Co2FeGe4MnSc2 (C222) / MACE-MPA-0 (machine-learned potential) (remark: not the ground state) / lowest optical phonon at the zone centre (negative if imaginary): 74.05 cm⁻¹
AgSSb (C2/m), at p = 3 GPa / DFT (r2SCAN) / lowest optical phonon at the zone centre (negative if imaginary): 31.95 cm⁻¹
Y3Co2Ga (P4/mmm), -0.75% biaxial strain in the (001) plane / SevenNet-l3i5 (machine-learned potential) / lowest optical phonon at the zone centre (negative if imaginary): 19.83 cm⁻¹
Sn2SSe2Te (P3m1) / DFT-LDA (remark: doubtful: it relaxed to a cell whose proportions differ from the given one's by over 8%) / lowest optical phonon at the zone centre (negative if imaginary): 36.34 cm⁻¹
Be2MgS2Se (Cc), [001] axis strained uniaxially by -2.4% / SG4 / lowest optical phonon at the zone centre (negative if imaginary): 82.26 cm⁻¹
Cl2O2Sr2Zn (I4/mmm) / DFT (PBEsol) / lowest optical phonon at the zone centre (negative if imaginary): 91.33 cm⁻¹
Cd2Ge2AsP3 (C2), -1% uniaxial strain along [100] / DFT (r2SCAN) / lowest optical phonon at the zone centre (negative if imaginary): 58.34 cm⁻¹
InSb, [110] axis strained uniaxially by +1.2% / PET-MAD-S 1.6 (machine-learned potential) / lowest optical phonon at the zone centre (negative if imaginary): 173.0 cm⁻¹
Se2Te2WZr (P2/m) / rev-vdW-DF2 / lowest optical phonon at the zone centre (negative if imaginary): 61.09 cm⁻¹
GeHfMo (Pnma), ε_biax = +1.5% in the (100) plane / DFT (r2SCAN) / lowest optical phonon at the zone centre (negative if imaginary): 81.57 cm⁻¹
ordered ZnSe0.8Te0.2 (I-4m2), ε_biax = +2% in the (100) plane / hybrid DFT (HSE06) / lowest optical phonon at the zone centre (negative if imaginary): 48.31 cm⁻¹
BeCdGeTe4 (I-4) / DFT (PBEsol) / lowest optical phonon at the zone centre (negative if imaginary): 50.78 cm⁻¹
BiK2Na (P6_3/mmc), (0001) biaxial strain, ε_∥ = -3%, ε_⊥ = 0 / DFT (r2SCAN) / lowest optical phonon at the zone centre (negative if imaginary): 33.05 cm⁻¹
BaBiIO2 (I4mm) / MACE-MPA-0 (machine-learned potential) / lowest optical phonon at the zone centre (negative if imaginary): 24.02 cm⁻¹
LaOsSi3 (I4mm) / DFT (r2SCAN) / lowest optical phonon at the zone centre (negative if imaginary): 120.1 cm⁻¹
YZn2Ge (P4/mmm), +0.8% biaxial strain in the (001) plane / DFT (PBEsol) / lowest optical phonon at the zone centre (negative if imaginary): 63.80 cm⁻¹
NiIn2 (P4/mmm) / BEEF-vdW / lowest optical phonon at the zone centre (negative if imaginary): 64.98 cm⁻¹
hexagonal Ni3Sn, ε_biax = -0.8% in the (0001) plane / DFT (PBEsol) / lowest optical phonon at the zone centre (negative if imaginary): 107.2 cm⁻¹
Ag4Sb2Sr (R-3m), in the Ag4SrAs2 lattice / DFT (r2SCAN) / lowest optical phonon at the zone centre (negative if imaginary): 59.49 cm⁻¹
Pt5W (P-62m), under uniaxial strain of +3% in the [1-100] direction, other dimensions fixed / DFT (PBEsol) / lowest optical phonon at the zone centre (negative if imaginary): 68.82 cm⁻¹
BaO8S2Sr (R-3), at p = 10 GPa / DFT (PBEsol) / lowest optical phonon at the zone centre (negative if imaginary): -31.67 cm⁻¹
H2Mg2O3 (P-3m1), [11-20] axis strained uniaxially by -3% / rVV10 / lowest optical phonon at the zone centre (negative if imaginary): 139.5 cm⁻¹
AgAlNi2O4 (I-42m) / DFT (r2SCAN) (remark: doubtful: the run may have ended in a false, metastable or unconverged electronic or spin state) / lowest optical phonon at the zone centre (negative if imaginary): -1359 cm⁻¹
HfO7Si2V (C2) / PET-OMat-S (machine-learned potential) / lowest optical phonon at the zone centre (negative if imaginary): 135.9 cm⁻¹